* ferroelectric orthorhombic (Pca2_1) Hf0.5Zr0.5O2(111) sandwiched between short-circuited Rh(111) electrodes, 6 cation planes thick, ordered alloy, fcc Rh strained to fit the film, abrupt single-domain model, polarization counted from cubic fluorite, polarized from bottom to top, with one O vacancy just under cation plane 2 from the bottom (by its place in the cubic fluorite), on a site that is fourfold in the bulk, one per 45 Å², neutral cell: r²SCAN+rVV10 (remark: not checked against measurements; the defect is spread over several sites) shortest vacancy–Zr distance after geometry optimization 2.33 Å, shortest vacancy–O distance after geometry optimization 1.85 Å, shortest vacancy–Hf distance after geometry optimization 2.11 Å